Q: What does transition-state theory on r²SCAN+rVV10 with PBEsol's prefactor give for a lone Nb ad-atom on Mo(100) (remark: this method missed its lab check on barriers; the slab's magnetism may be an artefact)?
A: The rate per path of hopping in the easiest direction (25 °C) is 2.1e-05 s⁻¹, the rate per path of hopping in the easiest direction (100 °C) is 0.059 s⁻¹, the rate per path of hopping in the easiest direction (250 °C) is 520 s⁻¹ and the rate per path of hopping in the easiest direction (400 °C) is 80000 s⁻¹.